DFT results

orthorhombic GeHfO$_8$Si$_2$ (space group Immm, No. 71) was studied in r2SCAN, where its formation energy equals -2.75 eV/atom.
hexagonal HfPd$_2$Zn (space group P6$_3$/mmc, No. 194) was studied in HSE06 (remark: doubtful: it includes the strain energy of another functional's geometry), where its formation energy equals -0.76 eV/atom.
Within r2SCAN, orthorhombic Co$_2$Ge$_4$MnRuSc$_2$ (space group C222, No. 21) (remark: not the ground state) is found to have a formation energy of -0.46 eV/atom.
Within HSE06, rhombohedral AlAs$_3$Ga$_3$P (space group R3m, No. 160) is found to have a formation energy of -0.51 eV/atom.
Within PBEsol, Sn2HfSiO8 (space group Imm2) is found to have a formation energy of -2.34 eV/atom.
Within optB88-vdW, NiSn2 (space group I4/mcm) (remark: doubtful: it includes the strain energy of another functional's geometry) is found to have a formation energy of -0.09 eV/atom.
Ca2Zn3 (space group P-3m1) was studied in PBEsol+D3(BJ), where its formation energy equals -0.12 eV/atom.
hexagonal Al$_4$MgSr (space group P6/mmm, No. 191) was studied in mBEEF, where its formation energy equals -0.18 eV/atom.
Within r²SCAN+D3(BJ), rhombohedral B$_2$BaHfO$_6$ (space group R$\bar{3}$c, No. 167) (remark: doubtful: it includes the strain energy of another functional's geometry) is found to have a formation energy of -3.23 eV/atom.
Within r2SCAN, Pb2MgSnTe4 (space group R-3m) is found to have a formation energy of -0.55 eV/atom.
Within HSE06, BeZn4S4Te (space group R3m) is found to have a formation energy of -0.84 eV/atom.
hexagonal AsN$_2$SiTi$_4$ (space group P$\bar{6}$m2, No. 187) was studied in r2SCAN, where its formation energy equals -1.35 eV/atom.
Within PBEsol, MgCdInBi (space group Pmmm) is found to have a formation energy of -0.05 eV/atom.
trigonal AuNiSn$_2$ (space group P$\bar{3}$m1, No. 164) was studied in r2SCAN, where its formation energy equals -0.20 eV/atom.
Within r2SCAN, Zr4InGa (space group C2/m) is found to have a formation energy of -0.36 eV/atom.
Within HSE06+D3(BJ), monoclinic In$_2$SSe (space group P2/m, No. 10) is found to have a formation energy of -0.64 eV/atom.